Compound; Symmetry; Case; Theory; Remark; Surface energy γ relative to the bulk crystal and gas-phase H2 [J/m2]
(10-10)-oriented 2H-silicon carbide surface; No. 186; d_slab = 13.4 Å, hydrogen termination; PET-OMat-S (machine-learned potential); -; -0.154
(001)-oriented ordered Si0.5Ge0.5 surface; No. 62; d_slab = 3.4 Å, hydrogen termination; MACE-MPA-0 (machine-learned potential); -; 0.077
(100)-oriented Ge2Si surface; No. 119; d_slab = 4.0 Å, hydrogen termination; PBE; -; 0.254
(110)-oriented alpha-tin surface; No. 227; d_slab = 9.4 Å, hydrogen termination; PET-OMat-S (machine-learned potential); -; 0.410
carbon (C); No. 227; (110) surface, d_slab = 5.0 Å, hydrogen termination; MACE-MPA-0 (machine-learned potential); -; -1.478
(001)-oriented c-silicon surface; -; d_slab = 13.6 Å, hydrogen termination; PBEsol; -; 0.488
(110)-oriented BC8 germanium surface; -; d_slab = 7.5 Å, hydrogen termination; SevenNet-0 (machine-learned potential); -; 0.105
(110)-oriented zinc-blende Sn0.5Ge0.5 surface; -; d_slab = 8.6 Å, hydrogen termination; PBEsol; -; 0.404
Si2GeSn; P3m1; (11-20) surface, 4.1 Å film, hydrogen-capped; PBE; -; 0.204
(100)-oriented ordered Sn0.25Si0.75 surface; No. 10; d_slab = 5.7 Å, hydrogen termination; PBEsol; -; 0.240
Si3GeSn2; Cm; (010) surface, 8.2 Å film, hydrogen-capped; PBEsol; doubtful: it includes the strain energy of another functional's geometry; 0.195
(11-20)-oriented GeSi2 surface; No. 156; d_slab = 3.9 Å, hydrogen termination; r2SCAN+rVV10; -; 0.279
SnSi2; P3m1; (11-20) surface, 4.1 Å film, hydrogen-capped; MACE-MPA-0 (machine-learned potential); -; 0.089
(100)-oriented SnGe2 surface; No. 12; d_slab = 6.3 Å, hydrogen termination; PBEsol; -; 0.441
(11-20)-oriented wurtzite tin carbide surface; -; d_slab = 5.3 Å, hydrogen termination; PBEsol; -; -0.312
(100)-oriented SiGe5 surface; No. 119; d_slab = 8.0 Å, hydrogen termination; PBE; doubtful: it includes the strain energy of another functional's geometry; 0.331
(11-20)-oriented ordered Sn0.5Ge0.25Si0.25 surface; No. 160; d_slab = 6.4 Å, hydrogen termination; PET-OMat-S+D3(BJ) (machine-learned potential); -; 0.414